Calculated properties

DFT (LDA) gives Ga1 In2 N3 in Cmc21 a calculated E_g (direct) of 0.187 eV.
DFT (r2SCAN) gives Heusler YPd2Sn (remark: without LO-TO splitting) a highest Γ-point phonon frequency of 171 cm-1.
PET-OMat-S (machine-learned potential) gives Cu1 Ga1 Hg2 Se4 in I-42m a volume of 26.4 A^3/atom.
DFT (r2SCAN) predicts that SnAgGe in F-43m (on the lattice of SnPtGe) (remark: without LO-TO splitting) has a highest Γ-point phonon frequency of 165 cm-1.
r²SCAN+SOC gives Mo4 Ta1 W3 in Pmmm a formation energy per atom of -0.08 eV atom⁻¹.
hybrid DFT (HSE06) gives As3 B7 P2 Sb2 in R3m (+1.2% equibiaxial strain in (11-20)) a calculated energy band gap of 0.87 eV.
DFT (r2SCAN) predicts that Mg2 Pb1 Sb4 Si1 in I-4 (+1.6% equibiaxial strain in (001)) (remark: without LO-TO splitting) has a highest Γ-point phonon frequency of 325 cm-1.
HSE06+D3(BJ) predicts that ordered Al0.25In0.75OCl in Fmm2 has a calculated energy band gap of 4.45 eV.
hybrid DFT (HSE06) predicts that ordered TaZr0.75Ti0.25Si in C2/m has a calculated energy band gap of 0.00 eV.
hybrid DFT (HSE06) gives O3 Sn1 Sr1 in Cmcm a calculated energy band gap of 4.12 eV. As measured, O3 Sn1 Sr1 (Pnma) has an optical gap of 3.88 eV (298 K, direct allowed, undoped sample, UV-visible absorption).
hybrid DFT (HSE06) gives Mn1 Si2 in I4/mcm a formation energy per atom of 0.32 eV atom⁻¹.
DFT-PBEsol predicts that Ti5Ag3 in P-4m2 has an elastic modulus C13 of 78.93 GPa, an elastic modulus C33 of 234.0 GPa, an elastic modulus C44 of 41.26 GPa, a maximum spin magnetic moment on a single atom of 0.467 μ_B, a Poisson's ratio from the Hill-averaged bulk and shear moduli of 0.318 and a polycrystalline longitudinal sound velocity of 5.276 km s⁻¹.
SevenNet-l3i5 (machine-learned potential) predicts that Cu1 Na1 Se1 in P-6m2 has a formation energy per atom of -0.60 eV atom⁻¹.
HSEsol predicts that Al1 Au1 Mg1 Pt1 in F-43m has a DOS within ~0.2 eV of E_F of 0.237 states/eV per atom and an average Fermi velocity of 13.72 10⁵ m/s.
PET-OMat-S (machine-learned potential) predicts that Li1 O6 Sc1 Sn2 in R3 (+1.2% [0001] uniaxial strain) has a strain energy E_s of 0.948 meV/atom and a uniaxial stress (tension positive) of 2.103 GPa.
DFT-PBEsol predicts that ordered Sr2SnSi0.5Ge1.5 in Cm has a DOS within ~0.4 eV of E_F of 0.393 states/eV per atom, a G_Hill of 27.60 GPa, a Young's modulus (Voigt–Reuss–Hill average) of 68.71 GPa, an ω_max(Γ) of the simulation cell of 333.5 cm-1, an excess enthalpy over a mechanical mixture of Cmmm Sr2SnGe2 and Cmmm Sr2SnSi2 of 1.512 meV/atom and a Poisson's ratio from the Hill-averaged bulk and shear moduli of 0.245.